{"formula": "Zr16Al4C13S7", "sg": "P3m1", "xc": "DFT (r2SCAN)", "net magnetic moment μ [μB per atom]": 0.00}
{"formula": "Mg₂S₂Cl₃", "sg": "#2", "xc": "hybrid DFT (HSE06)", "calculated energy gap [eV]": 3.28}